Calculated properties

At the PBEsol ΔSCF on r2SCAN+rVV10 geometries level, a surface O atom (bonded to Si, and to Nb of the adsorbate; 0.5 Å below the adsorbate-free surface's top heavy atom) beside the adsorbed product of the step O-H* + O-NbF4* → (O)2NbF3* + HF (earlier: NbF5 monomer binds at O-H and loses F as HF) on a-SiO2 functionalized with OH at 4.1 groups/nm² (coverage 0.69 × 10¹⁴ cm⁻²) (remark: its lab check passed, but had no case like this; one small patch, and a learned potential made the glass; the surface is metastable, as it has a lower form; the product may have lower forms) shows an O 1s binding energy (referenced to the vacuum level of the adsorbate-free surface, calibrated to one measured line) of 537.49 eV and a XPS chemical shift of O 1s from the substrate component of -0.67 eV.
According to PBEsol ΔSCF on r2SCAN+rVV10 geometries, a surface O atom (bonded to 2 Al, and to Zr of the adsorbate; level with the adsorbate-free surface's top heavy atom; one of 3 alike) beside the adsorbed product of the step O-H* + (O)2ZrCl2* → (O)3ZrCl* + HCl (earlier: ZrCl4 binds at O-H and loses Cl as HCl, then the grafted group loses Cl as HCl to another O-H) on hydroxyl-terminated α-Al2O3(0001) at a bridging OH coverage of 15.3 nm⁻² (coverage 0.73 × 10¹⁴ cm⁻²) (remark: its lab check passed, but had no case like this; the product may have lower forms) has an O 1s binding energy (referenced to the vacuum level of the adsorbate-free surface, calibrated to one measured line) of 534.39 eV and a XPS chemical shift of O 1s from the substrate component of 0.05 eV.
According to HSE06 ΔSCF on r2SCAN+rVV10 geometries, an O atom (bonded to C; 2.7 Å above the adsorbate-free surface's top heavy atom; one of 2 alike) of intact adsorbed W(CO)6 on clean (-111)-oriented monoclinic HfO2 surface (coverage 0.76 × 10¹⁴ cm⁻²) (remark: its lab check passed, but had no case like this) has an O 1s binding energy (referenced to the vacuum level of the adsorbate-free surface, calibrated to one measured line) of 538.39 eV and a XPS chemical shift of O 1s from the substrate component of 2.91 eV.
According to HSE06 ΔSCF on r2SCAN+rVV10 geometries, a surface O atom (bonded to Ti, and to Si of the adsorbate; accepting an H bond from O; 0.1 Å above the adsorbate-free surface's top heavy atom) beside the adsorbed product of the step O-H* + SiH(NMe2)3 → O-SiH(NMe2)2* + HNMe2 on surface-hydroxylated anatase TiO2(001) (4.7 OH_t/nm²) (coverage 0.78 × 10¹⁴ cm⁻²) (remark: its lab check passed, but had no case like this; the real surface's full reconstruction is left out; the product may have lower forms) has an O 1s binding energy (referenced to the vacuum level of the adsorbate-free surface, calibrated to one measured line) of 536.64 eV and a XPS chemical shift of O 1s from the substrate component of 0.89 eV.